{"formula": "CsGa27Ge25Te26", "sg": "P3, No. 143", "xc": "r2SCAN+rVV10", "formation energy per atom [eV per atom]": -0.3}
{"formula": "barium aluminum oxide (Ba4Al2O7)", "sg": "R-3m, No. 166", "xc": "PBE", "total magnetic moment per atom [Bohr magnetons per atom]": 0.0}
{"formula": "copper zinc silicon sulfide", "sg": "Pmn21, No. 31", "experiment": "band gap 3.04 eV (orthorhombic, wurtzite-derived)", "xc": "HSE06", "theoretical energy gap [eV]": 2.7}
{"formula": "manganese tin nitride (MnSnN2)", "sg": "Pna21, No. 33", "xc": "r2SCAN+rVV10", "theoretical minimum direct band gap [eV]": 0.29}